Calculated properties

At the PBEsol level, SiGe3O8 (P2) shows an energy of mixing from GeO2 and SiO2 in the Pbcn structure of 11.19 meV/atom.